DFT results

DFT-r2SCAN gives CrCo3Ni4 (I4/mmm) a magnetisation of 1.27 T and a spin polarisation at Fermi level of -26 %.